{"formula": "amorphous In2O3", "case": "In atom (bonded to 6 O at 2.09 to 2.46 Å), defect-free, quenched sample 7", "xc": "LAK on r²SCAN geometries", "remark": "such values missed their lab check, which had only other elements; a learned potential made the glass", "quadrupole coupling C_Q of ¹¹⁵In [MHz]": -98}
{"formula": "adsorbate-free Ge(100) with tilted dimers in a p(2×2) arrangement", "case": "band of the rock of CH3 bonded to N (mixed with the rock of CH3 bonded to C; N-C stretch of CH2 bonded to C and N; the higher in wavenumber of 2 such; 6 modes per cell) at the reacting site after the step Hf(NEtMe)4 → Hf(NEtMe)3* + NEtMe*, supercell cross-section 1.3 nm²", "xc": "rev-vdW-DF2", "remark": "not checked against measurements; the product may have lower forms", "infrared intensity (per cell, field normal to the surface) [km/mol]": 34}
{"formula": "first intermediate in the aqueous cleavage of the Si-Si bond of SiH2F-SiH3 (a cluster model of silicon) by F⁻ with NH4⁺", "case": "3 further explicit waters, etchant at 1 mol/L, its parts already together, associative path; at this point: adduct", "xc": "B3LYP-D4/C-PCM", "Si-Si distance (bond to the leaving group) [Å]": 2.355}
{"formula": "ZrO2 in the monoclinic P21/c phase, Y substituting on 3.12% of cation sites and H on 1.56% of anion sites", "case": "fully relaxed, single Zr31YO63H SQS", "xc": "r²SCAN+rVV10", "remark": "not checked against measurements", "shortest edge of the pseudocubic cell [Å]": 5.143, "middle edge of the pseudocubic cell [Å]": 5.228, "longest edge of the pseudocubic cell [Å]": 5.308}
{"formula": "2H-molybdenum diselenide", "sg": "#194", "case": "interstitial lithium", "xc": "r²SCAN+rVV10 with HSE06 band edges + a hydrogenic model with r²SCAN's band mass", "remark": "a lower state may be missing", "transition level above valence band (+1/0) [eV]": 1.34, "transition level below conduction band (+1/0) [eV]": 0.05}
{"formula": "(101)-twinned MnP-type NiSi with Si replaced by Mo at the twin boundary", "case": "solute coverage 0.99 atoms/nm²", "xc": "r²SCAN + Landauer transport", "remark": "this method missed its lab check on pure metals' clean boundaries; a lower structure may exist; may not be converged", "specific resistance added to the clean boundary's [fΩ m²]": 0.24, "specific resistance [fΩ m²]": 1.92, "mean electron reflection probability [%]": 54.4, "Landauer conductance per area [×10¹⁵ S/m²]": 0.2841}
{"formula": "hydroxylated α-Al2O3(0001) with 15.3 bridging OH/nm²", "case": "reaction O-H* + SbCl3 → O-SbCl2* + HCl (first ligand exchange), periodic surface cell, 1.37 nm²", "xc": "transition-state theory on r²SCAN+rVV10", "remark": "this method missed its lab check on barriers; a higher saddle may lie on the way", "log10 of the rate constant of crossing the barrier in s⁻¹ (from the adsorbed state, 400 °C)": 7.1}
{"formula": "the transition state of the gas-phase ligand exchange WH(O)F3 + AlH3 → WH2(O)F2 + AlH2F", "case": "singlet path", "xc": "ωB97X-V", "magnitude of the imaginary frequency [cm-1]": 88, "O-Al distance (additional bond between the two reactants) [Å]": 1.76, "O-Al Mayer bond order (additional bond between the two reactants)": 0.87, "total Hirshfeld charge on the first reactant's atoms [e]": -0.26}
{"formula": "the reaction SiH3N(CH3)2* → SiH2N(CH3)2* + H* on Si-terminated CoSi2(111) precovered with 3.4 acac per nm²", "case": "1.49 nm² cell, acac: acetylacetonate", "xc": "rev-vdW-DF2", "remark": "this method missed its lab check on clean surfaces' barriers; the layer has a lower arrangement that the search missed; the surface itself rearranges; counts from the reactant's rearranged layer; the top may be too high, as its layer is in a higher form than the reactant's; the clean surface was searched harder than the layer; it binds differently on the clean surface; the clean surface's cell may differ in width; the clean surface's value is doubtful", "energy of the transition state less that on the clean surface, both relative to the gas [eV]": 1.38}
{"formula": "hydroxylated α-cristobalite SiO2(101) (single silanols, 4.9 OH/nm²)", "case": "gain peak (mostly the O-H stretch of weakly hydrogen-bonded OH bonded to Si; the higher in wavenumber of 2 such) in the infrared difference spectrum (after less before, reacting groups only, field normal to the surface, 20 cm-1 line width) of the step O-SiMe3* + AlCl3 → O-AlCl2* + SiMe3Cl (earlier: SiMe3(NMe2) binds at O-H and loses NMe2 as HNMe2), supercell cross-section 1.6 nm²", "xc": "r²SCAN+rVV10", "remark": "such values missed their lab check in r2SCAN+rVV10; the product may have lower forms", "harmonic wavenumber [cm-1]": 3739}
{"formula": "hexagonal La2O3", "sg": "P-3m1", "case": "Al on La's site next to N on O's site, charge -1, at a 4-fold site of O, C1 but nearly Cs symmetry, local vibrational mode: the 3rd highest of 4", "xc": "DFT (r2SCAN)", "remark": "its lab check passed, but had no case like this", "isotope shift of the harmonic wavenumber (¹⁸O in place of ¹⁶O at an O 1.82 Å from the defect's Al) [cm-1]": -16.4}
{"formula": "amorphous Ga2O3", "case": "Ga atom (with a share of the trapped electrons; neighbours O at 1.87, 1.91, 1.96 and 1.99 Å; nearest metal Ga at 2.64 Å; 1.67 Å from the defect) at an O vacancy (charge 0; the missing O was bonded to 3 Ga; nearest metals Ga at 1.7 Å, Ga at 1.7 Å, Ga at 2.1 Å, Ga at 3.1 Å and Ga at 3.2 Å)", "xc": "HSE06 on r²SCAN geometries", "remark": "such values missed their lab check; a learned potential made the glass", "quadrupole coupling C_Q of ⁷¹Ga [MHz]": 24.7, "field-gradient asymmetry η": 0.78}
{"formula": "m-hafnium oxide", "case": "lanthanum dopant on a hafnium site adjacent to interstitial copper, total magnetic moment 1 μB for q = +1 and 0 μB for q = 0", "xc": "HISS", "remark": "the host also self-traps holes; such values missed their lab check", "vertical emission energy if radiative (hole capture at charge 0) [eV]": 1.26, "vertical photoionization energy (hole release from charge +1) [eV]": 4.76}
{"formula": "4H-silicon carbide", "case": "copper dopant on a silicon site, 4H, hexagonal Si site, charge state -2, 1 unpaired electron", "xc": "DFT (r2SCAN)", "remark": "rough, as its electronic state depends on the k-points", "displacement of Cu from the lattice site [Å]": 0.02}
{"formula": "hexagonal gallium nitride", "case": "manganese dopant on a gallium site adjacent to a sulfur dopant on a nitrogen site, charge 0, Cs symmetry, local vibrational mode: the 2nd highest of 3, in a phonon gap", "xc": "PBEsol at r²SCAN's lattice", "remark": "its lab check passed, but had no case like this", "harmonic wavenumber [cm-1]": 395}
{"formula": "dimerized (100) surface of Si0.5Ge0.5 with (2×1) periodicity and one chlorine atom adsorbed on each dimer atom", "case": "reacted InMe3 (split into CH3ClIn (with Cl from the slab, on Si) and C2H6 (with no bond to the surface)), adsorbate coverage of 0.82 per nm²", "xc": "r²SCAN on r²SCAN+rVV10 geometries", "remark": "one random arrangement of the alloy; other products may be lower", "shift of the vacuum level by the adsorbate (relative to the adsorbate-free surface) [eV]": -0.15}
{"formula": "amorphous mixed oxide of indium, gallium and zinc in the atomic proportions 2:1:2", "case": "O atom (neighbours Zn at 2.05 Å (which has 4 O), In at 2.08 Å (4 O), In at 2.10 Å (6 O), In at 2.17 Å (5 O); 2.25 Å from the defect) at an O vacancy (charge +2; the missing O was bonded to 1 In and 3 Zn; nearest metals Zn at 1.9 Å, Zn at 2.4 Å, Zn at 2.4 Å, In at 2.6 Å and Zn at 3.1 Å)", "xc": "r²SCAN with half a core hole", "remark": "such values missed their lab check; a learned potential made the glass", "shift of the onset of the O K-edge absorption (relative to the same atom without the defect) [eV]": 0.33, "shift of the centroid of the O K-edge absorption (relative to the same atom without the defect) [eV]": -0.09}
{"formula": "reaction Ir(acac)(CO)2* → Ir(CO)2* + acac* on Ir(211) precovered with 1.6 acac per nm²", "case": "1.82 nm² cell, acac: acetylacetonate", "xc": "RPBE//rev-vdW-DF2", "remark": "the layer has a lower arrangement that the search missed; the barrier may be too high, as the path starts above the reactants' lowest state; the layer rearranges into a higher form than its reference, and a lower one may exist; the search may have missed a lower arrangement of the layer", "energy of the transition state relative to the gas-phase reactant [eV]": 0.08, "energy of the transition state less that on the clean surface, both relative to the gas [eV]": 2.13}
{"formula": "AlF2I* → AlF2* + I* on D0₂₃-ZrAl3(110), Al-terminated", "xc": "r²SCAN+rVV10//rev-vdW-DF2", "remark": "this method puts whole depositions too far uphill", "reaction energy (each species adsorbed separately) [eV]": 0.06}
{"formula": "titanium aluminide (TiAl)", "sg": "#123", "case": "interstitial helium, a further low-energy site, He surrounded by 2 Ti and 2 Al, offset 1.57 Å from the closest undisplaced Ti position", "xc": "DFT (r2SCAN)", "remark": "run without spin, though r2SCAN would give the crystal moments", "Bader charge of He [e]": -0.22, "Bader volume of He [Å³]": 4.4}
{"formula": "pristine Mo(110)", "case": "band of the C-H stretch of CH3 bonded to three Mo (one mode per cell) at the reacting site after the step OMe* → O* + CH3* (earlier: OMe is adsorbed alone), supercell cross-section 1.1 nm²", "xc": "rev-vdW-DF2", "remark": "such values missed their lab check in r2SCAN+rVV10; the product may have lower forms", "harmonic wavenumber [cm-1]": 2947}
{"formula": "aqueous cleavage of the Si-Sb bond of SiF3-SbH2 (a cluster model of antimony-doped silicon) by F⁻", "case": "microsolvated by 3 extra waters, 1 mol/L etchant, associative route, not the most favorable path found", "xc": "ωB97M-V/SMD//B3LYP-D4", "remark": "this method missed its lab check; rough, as a constrained structure stands in for a saddle", "Gibbs energy barrier at 25 °C (largest rise from the reactants or any minimum reached first) [kJ/mol]": 39.3}
{"formula": "amorphous indium gallium oxide with an atomic In:Ga ratio of 3:1", "case": "In atom (bonded to 5 O; to 4 O without the defect; 3.62 Å from the defect) at interstitial H (charge -1; as H on metal; nearest metals Ga at 1.6 Å, In at 2.3 Å, In at 3.0 Å, Ga at 3.4 Å and In at 3.5 Å)", "xc": "DFT (r2SCAN)", "remark": "not checked against measurements; a learned potential made the glass; usually not the lowest form at this charge; includes a lasting rearrangement of the glass; without the cell's charged background, about 0.2 eV higher per unit of positive charge; with the core hole its sign may differ", "initial-state In 1s binding-energy shift (relative to its element's mean in the defect-free film) [eV]": -0.20, "initial-state In 1s binding-energy shift (relative to the same atom without the defect) [eV]": -0.39}
{"formula": "monoclinic ZrO2", "sg": "P21/c", "case": "C on O's site next to C on O's site, charge -1, spin 1/2, on the O site with 4 Zr at a mean 2.21 Å and the O site with 3 Zr at a mean 2.09 Å, about C1 symmetry, nucleus: Zr with 6 O at 2.11 to 2.21 Å and 1 C at 2.41 Å, 2.95 Å from the atom with the most spin", "xc": "PBEsol on HSE06 geometries", "remark": "hardly checked against measurements for such a metal; this charge is never the stable one; much of the isotropic part may be the PAW potential's error; the isotropic part is numerically unsure by about 3 MHz; the orbital term is left out, and may be large; the isotropic part lacks core polarization", "isotropic ⁹¹Zr hyperfine coupling a [MHz]": -33.2}